Computed values

ErCo2Si2 (I4/mmm), (100) surface, 7.6 Å film / PBEsol / mean distance to the closest neighbouring atom 2.361 Å / film thickness measured between the outermost atomic centers 5.916 Å / smallest interatomic separation 2.198 Å